Calculated properties

Compound  Symmetry  System  Method  Bulk modulus B0 [GPa]
CdMgRbCsSb2  Pm, #6  superlattice with a 2 + 2 repeat  DFT-HSE06  18